DFT (r2SCAN) predicts that CuIn$_2$Zr (P4/mmm, no. 123) has a lowest zone-center optical phonon frequency (negative if imaginary) of 77.90 cm^-1. r2SCAN+SOC predicts that GaHf$_2$Ti (P4/mmm, no. 123) (in the TiNb$_2$Ga lattice) has a N(E) within ~0.2 eV of E$_F$ of 1.005 states/eV per atom. OFR2 gives AlIrMo$_6$ (Pm$\bar{3}$, no. 200) (remark: doubtful) a N(E) within ~0.2 eV of E$_F$ of 1.047 states/eV per atom. AM05 gives MnCuP4 (P2/m) (remark: doubtful: it includes the strain energy of another functional's geometry) a formation energy per atom of -0.30 eV atom⁻¹. DFT (r2SCAN) gives Cd2AlAsN4 (Pmn21) an electron band mass of 0.19 m_e. HISS gives AlB$_2$ (P6/mmm, no. 191) (-1% strain applied along the [0001] axis) a lowest zone-center optical phonon frequency (negative if imaginary) of 326.3 cm^-1. HSE06+D3 predicts that Cu2SnBr6 (R-3) has a mean atomic volume of 28.6 A^3/atom. DFT (r2SCAN) predicts that Cd$_2$Te$_5$Zn$_3$ (I$\bar{4}$m2, no. 119) (shear strain of +2.4% between the [100] and [001] directions) has a lowest zone-center optical phonon frequency (negative if imaginary) of 32.43 cm^-1. PET-MAD-S 1.6 (machine-learned potential) gives Fr2Na3I2Br3 (C2/m) a lowest zone-center optical phonon frequency (negative if imaginary) of 26.80 cm^-1. Experiment gives unstrained ZnTe (F-43m) a thermal conductivity of 0.18 W/(cm K) (300 K, lattice part). Experiment gives unstrained ZnTe (cubic, F-43m) a thermal conductivity of 0.18 W/(cm K) (300 K). DFT (PBEsol) predicts that wurtzite ZnTe (P63mc) (-1.5% uniaxial strain along [11-20]) has a lowest zone-center optical phonon frequency (negative if imaginary) of 39.93 cm^-1, an average lattice thermal conductivity at room temperature of 17.51 W/m-K, a lattice thermal conductivity perpendicular to the c axis at room temperature of 17.39 W/m-K, a lattice thermal conductivity κ$_L$ along c at room temperature of 17.77 W/m-K and an average lattice thermal conductivity of the isotopically pure crystal at room temperature of 18.19 W/m-K. LDA+SOC gives Mo$_2$Te$_6$Ti (R$\bar{3}$, no. 148) (in the Hf$_2$TiTe$_6$ lattice) a N(E) within ~0.2 eV of E$_F$ of 0.936 states/eV per atom and a maximum local spin moment of 0.001 μ_B. hybrid DFT (HSE06) gives Ag$_2$Au$_2$PdPtY$_2$ (C222, no. 21) a mean atomic volume of 18.8 A^3/atom. RS-DDH predicts that AuMgRbS$_2$ (Cmme, no. 67) has a theoretical band gap E$_g$ of 3.80 eV. DFT (r2SCAN) gives ClFK$_2$ (R$\bar{3}$m, no. 166) (remark: without LO-TO splitting) a highest phonon wavenumber at q = 0 (without LO–TO splitting) of 201 cm^-1. PET-OMat-S+D3(BJ) (machine-learned potential) predicts that Cs$_2$I$_4$InNa (P2/m, no. 10) (remark: without LO-TO splitting) has a highest phonon wavenumber at q = 0 (without LO–TO splitting) of 110 cm^-1. DFT (r2SCAN) predicts that CsS$_2$Sc (R$\bar{3}$m, no. 166) has a formation energy per atom of -2.00 eV atom⁻¹. DFT (PBEsol) predicts that Al$_2$GaN$_3$ (Cmc2$_1$, no. 36) has a K$_0$ of 198 GPa. hybrid DFT (HSE06) gives GaPdZr (P$\bar{6}$m2, no. 187) (in the NbPdGa lattice) a theoretical band gap E$_g$ of 0.00 eV. GW (G0W0@r2SCAN) predicts that As$_2$O$_8$PtSr (C2/m, no. 12) has a theoretical minimum direct energy gap of 4.005 eV. HISS predicts that AlMoTi$_3$W (I4/mmm, no. 139) has a N(E) within ~0.4 eV of E$_F$ of 0.671 states/eV per atom. hybrid DFT (HSE06) gives Ru3WO8 (Immm) (remark: doubtful) a theoretical band gap E$_g$ of 0.53 eV. WC gives Cu$_4$NiSn (F$\bar{4}$3m, no. 216) (remark: doubtful: it includes the strain energy of another functional's geometry) a formation energy per atom of 0.07 eV atom⁻¹. Experiment gives Pt3Zr (P63/mmc) a formation enthalpy of -552 kJ/mol (298 K). PET-OMat-S (machine-learned potential) gives L12 Pt$_3$Zr a formation energy per atom of -1.04 eV atom⁻¹. DFT (r2SCAN) predicts that MgTi (P-6m2) (remark: doubtful) has a resistivity ρ at 300 K of 42.6 μΩ·cm.